near-interface O vacancy with added NH, for a-Al₂O₃ on a-InGaZnO₄, at a depth of 6.4 Å in amorphous InGaZnO₄ from interface 1 by hybrid DFT (HSE06) (remark: one site in one model; the passivant doesn't stay bonded at the defect) => total spin magnetic moment (q = +2) 0.00 μ_B
extra H atom at an interstitial site near the amorphous Al₂O₃/amorphous InGaZn₄O₇ interface, 1.1 Å inside a-Al₂O₃ from interface 1, coordinated by 1 O (q = +1) or by 1 Ga and 1 Zn (q = -1) by hybrid DFT (HSE06) (remark: one site in one model) => total spin magnetic moment (q = +1) 0.00 μ_B, distance from the H atom to its nearest bonded neighbor, O, in the +1 charge state 0.972 Å, IAO partial charge on H (charge state +1) 0.39 e
a C dangling bond (backed by three Si) near the interface of SiO2 on 4H-SiC(11-20), 0.9 Å into the 4H-SiC from interface 1 by hybrid DFT (HSE06) (remark: one site in one model) => total spin magnetic moment (q = 0) 1 μ_B, distance from the C atom to its nearest bonded neighbor, Si, in the 0 charge state 1.814 Å, IAO partial charge on C (charge state 0) -0.86 e, largest atomic Hirshfeld spin population, on C, charge state 0 0.60 μ_B
V_O + F near the interface of a-HfO₂ on a-In₃GaZn₂O₈, at a depth of 2.9 Å in amorphous In₃GaZn₂O₈ from interface 1 by hybrid DFT (HSE06) (remark: one site in one model) => total spin magnetic moment (q = +1) 0.00 μ_B, distance from the F atom to its nearest bonded neighbor, In, in the +1 charge state 2.133 Å, IAO partial charge on F (charge state +1) -0.49 e
an O vacancy with 2 N in place of 2 O beside it near the interface of amorphous HfO2 on amorphous In2O3, 2.4 Å into the amorphous In2O3 from interface 1 by hybrid DFT (HSE06) (remark: one site in one model) => total spin magnetic moment (q = +4) 2 μ_B, largest atomic Hirshfeld spin population, on N, charge state +4 0.96 μ_B
N dangling bond (backed by two Si) with S in place of the N near the interface of SiO2 on Si3N4, at a depth of 6.0 Å in amorphous Si₃N₄ from interface 2 by hybrid DFT (HSE06) (remark: one site in one model) => total spin magnetic moment (q = 0) 0.00 μ_B, distance from the S atom to its nearest bonded neighbor, Si, in the 0 charge state 2.074 Å, IAO partial charge on S (charge state 0) -0.35 e
interstitial H near Si₃N₄-covered polar faces of Al₀.₂₅Ga₀.₇₅N, 1.7 Å into the amorphous Si3N4 from interface 1, the metal face, (0001), of Al0.25Ga0.75N against Si3N4, bonded to 1 N at charge +1, bonded to 1 Ga at charge -1 by hybrid DFT (HSE06) (remark: one site in one model; the H stays a proton, with its electrons on the stack's own atoms) => total spin magnetic moment (q = 0) 1 μ_B, distance from the H atom to its nearest bonded neighbor, N, in the 0 charge state 1.02 Å, IAO partial charge on H (charge state 0) 0.28 e, largest atomic Hirshfeld spin population, on Si, charge state 0 0.44 μ_B
O dangling bond (backed by one Si) with added H near the interface of SiO2 on Si0.75Ge0.25(001) strained to Si, at a depth of 5.4 Å in amorphous SiO₂ from interface 1 by hybrid DFT (HSE06) (remark: one site in one model) => total spin magnetic moment (q = 0) 0.00 μ_B
oxygen vacancy near the SiO₂/GaN(1-100) interface, layer: amorphous SiO₂, distance from interface 2: 1.4 Å, bonded atoms: 2 Si by hybrid DFT (HSE06) (remark: one site in one model) => total spin magnetic moment (q = +2) 0.00 μ_B, d_min(Si–Si) across the vacancy, q = +2 4.52 Å
H interstitial close to the Si(001)/HfO₂ interface, 0.6 Å into the Si from interface 1, the upper (001) face of Si against HfO2, bonded to 1 O at charge +1, bonded to 1 Hf + 1 Si at charge -1 by hybrid DFT (HSE06) (remark: one site in one model) => total spin magnetic moment (q = -1) 0.00 μ_B, distance from the H atom to its nearest bonded neighbor, Si, in the -1 charge state 1.73 Å, IAO partial charge on H (charge state -1) -0.29 e
interstitially incorporated H close to where the HfO₂/SiO₂ stack meets a strained Si₀.₇₅Ge₀.₂₅(001) layer pseudomorphic to Si, 1.6 Å into the amorphous SiO2 from interface 1, the upper (001) face of Si0.75Ge0.25 against SiO2, bonded to 1 O at charge +1, bonded to 1 Si at charge -1 by hybrid DFT (HSE06) (remark: one site in one model) => total spin magnetic moment (q = -1) 0.00 μ_B, distance from the H atom to its nearest bonded neighbor, Si, in the -1 charge state 1.464 Å, IAO partial charge on H (charge state -1) -0.18 e
an O vacancy near the interface of Si4O5N2 on Si(001), 4.3 Å into the amorphous Si4O5N2 from interface 1, at a site bonded to 2 Si by hybrid DFT (HSE06) (remark: one site in one model) => total spin magnetic moment (q = 0) 0.00 μ_B, d_min(Si–Si) across the vacancy, q = 0 2.48 Å
substitutional N at one Te site next to a vacant Te site in the same Te plane of freestanding single-layer 2H-MoTe₂ by hybrid DFT (HSE06) (remark: may be a broken-symmetry spin state; such sites, shapes and spins missed their lab check) => net spin magnetic moment (q = -2) 1 μ_B
O vacancy with added H near the interface of SiO2 on Si(001) (model 2), located in Si, interface 1 at a distance of 0.8 Å by hybrid DFT (HSE06) (remark: one site in one model; the passivant doesn't stay bonded at the defect) => total spin magnetic moment (q = -1) 0.00 μ_B, distance from the H atom to its nearest bonded neighbor, Si, in the -1 charge state 1.486 Å, IAO partial charge on H (charge state -1) -0.09 e
1T-HfS₂ (monolayer, free-standing), defect: In adatom by hybrid DFT (HSE06) (remark: a carrier spreads over the cell; such sites, shapes and spins missed their lab check) => net spin magnetic moment (q = 0) 1 μ_B, nearest-neighbor distance of the In atom (to S) in the 0 charge state 2.92 Å, vertical height of In above the outermost atomic layer of the monolayer, charge state 0 2.09 Å, Bader charge of the In atom in charge state 0 0.77 e
an In vacancy with added H near the interface of amorphous Al2O3 on bixbyite In2O3(001), 3.7 Å into the bixbyite In2O3 from interface 1 by hybrid DFT (HSE06) (remark: one site in one model) => total spin magnetic moment (q = -1) 1 μ_B, distance from the H atom to its nearest bonded neighbor, O, in the -1 charge state 0.971 Å, IAO partial charge on H (charge state -1) 0.41 e, largest atomic Hirshfeld spin population, on O, charge state -1 0.88 μ_B
O vacancy near the o-Hf₀.₅Zr₀.₅O₂(100)/a-SiO₂ interface, 1.8 Å into orthorhombic Hf₀.₅Zr₀.₅O₂ from interface 1, site bonded to 2 Hf + 1 Zr by hybrid DFT (HSE06) (remark: one site in one model) => total spin magnetic moment (q = -2) 0.00 μ_B, shortest distance between neighbouring atoms across the vacancy, Zr-Hf, charge state -2 3.12 Å
substitutional N on an O site with added H near the amorphous HfO₂/amorphous InGaZn₄O₇ interface, at a depth of 6.7 Å in amorphous InGaZn₄O₇ from interface 1 by hybrid DFT (HSE06) (remark: one site in one model) => total spin magnetic moment (q = 0) 0.00 μ_B
a Si vacancy near the interface of pseudomorphic Si0.75Ge0.25 on Si(001), 0.7 Å into the Si0.75Ge0.25 from interface 1, at a site bonded to 1 Ge + 3 Si by hybrid DFT (HSE06) (remark: one site in one model) => total spin magnetic moment (q = +1) 1 μ_B, d_min(Si–Si) across the vacancy, q = +1 3.01 Å, largest atomic Hirshfeld spin population, on Si, charge state +1 0.42 μ_B
As dangling bond (backed by three Ga) near the interface of HfO₂ on GaAs(110), 0.9 Å inside GaAs from interface 1, the top GaAs (110) surface capped by HfO₂ by hybrid DFT (HSE06) (remark: one site in one model) => total spin magnetic moment (q = -1) 0.00 μ_B, distance from the As atom to its nearest bonded neighbor, Ga, in the -1 charge state 2.409 Å, IAO partial charge on As (charge state -1) -0.33 e
vacant O site near the junction of Al₂O₃ with the (001) surface of Ge, 3.5 Å inside amorphous Al₂O₃ from interface 1 between Al₂O₃ and the upper (001) surface of Ge, 3-fold Al-coordinated site by hybrid DFT (HSE06) (remark: one site in one model) => total spin magnetic moment (q = +2) 0.00 μ_B, d_min(Al–Al) across the vacancy, q = +2 2.65 Å
single S atom on a freestanding h-BN monolayer with one N vacancy, the relaxed defect's two sides differ, and one is called the upper, where it lands from above by HSE06-D3(BJ) on r2SCAN+rVV10 geometries => total magnetization 1 μ_B, calculated E_gap(Γ) for a sheet supercell of 71 atoms 1.38 eV
an adatom of Sb on free-standing monolayer 2H-MoSe2 by hybrid DFT (HSE06) (remark: such sites, shapes and spins missed their lab check) => net spin magnetic moment (q = +1) 2 μ_B, nearest-neighbor distance of the Sb atom (to Se) in the +1 charge state 2.60 Å, vertical height of Sb above the outermost atomic layer of the monolayer, charge state +1 2.52 Å, Bader charge of the Sb atom in charge state +1 0.54 e, net spin magnetic moment (q = 0) 3 μ_B, nearest-neighbor distance of the Sb atom (to Se) in the 0 charge state 3.90 Å
a Ge dangling bond (backed by three Ge) near the interface of nitrided GeO2 on Ge(001), 0.9 Å into the Ge from interface 2 by hybrid DFT (HSE06) (remark: one site in one model) => total spin magnetic moment (q = 0) 1 μ_B, shortest bond length of the Ge atom, to Ge, charge state 0 2.472 Å, IAO partial charge on Ge (charge state 0) 0.06 e, largest atomic Hirshfeld spin population, on Ge, charge state 0 0.47 μ_B